Computed values

1. InGaZnO4 (space group P2/m, No. 10), (O_i–Si_Ga) defect complex, Ga and Zn ordered in rows, charge +1, on the O site with 1 Ga at 1.94 Å and 3 In at 2.21 to 2.23 Å, atom: O with 1 O at 1.44 Å, 1 Si at 1.76 Å and 1 In at 2.26 Å, part of the defect: HSE06 ΔSCF on r2SCAN geometries (remark: such values missed their lab check) core-level O 1s binding-energy shift (relative to the mean over O's sites in the perfect crystal) 2.66 eV